DFT results

Compound & Space group & Method & Average Sn-site bond length (6 nearest neighbors) [Å] \\
\hline
HfSn₂TiO₈ & C2/m & DFT (PBEsol) & 2.069 \\
SnReSe₂Te₂ & Pm & r2SCAN+rVV10 & 2.890 \\
Sn7SSe3Te3 & Cm & DFT (r2SCAN) & 3.111 \\
H₂CdSnO₄ & Pm & DFT (PBEsol) & 2.098 \\